Within PBEsol+U+SOC, Al$_3$CuP$_2$Te$_2$ (P$\bar{4}$m2) is found to have an elastic constant C13 of 54.44 GPa, an elastic constant C33 of 96.30 GPa, an elastic constant C44 of 39.77 GPa, a Poisson's ratio (Hill average) of 0.300, a longitudinal speed of sound in a polycrystal of 5.256 km/s and a transverse speed of sound in a polycrystal of 2.809 km/s.

CdK$_2$ (P6/mmm) was studied in DFT-PBEsol, where its elastic constant C13 equals 2.69 GPa, its elastic constant C33 equals 16.93 GPa, its elastic constant C44 equals 1.09 GPa, its Poisson's ratio (Hill average) equals 0.404, its longitudinal speed of sound in a polycrystal equals 1.940 km/s and its transverse speed of sound in a polycrystal equals 0.780 km/s.

Within DFT-PBEsol, TaS (P63/mmc) is found to have an elastic constant C13 of 167.9 GPa, an elastic constant C33 of 365.8 GPa, an elastic constant C44 of 189.9 GPa, a Poisson's ratio (Hill average) of 0.292, a longitudinal speed of sound in a polycrystal of 5.502 km/s and a transverse speed of sound in a polycrystal of 2.980 km/s.

NaHSe (sodium hydrogen selenide) (P4/nmm) was studied in BEEF-vdW (remark: doubtful: it relaxed to a cell whose proportions differ from the given one's by over 8%), where its elastic constant C13 equals 3.30 GPa, its elastic constant C33 equals 7.77 GPa, its elastic constant C44 equals 1.81 GPa, its median energy of the optical transitions equals 6.964 eV, its Poisson's ratio (Hill average) equals 0.250 and its longitudinal speed of sound in a polycrystal equals 2.572 km/s.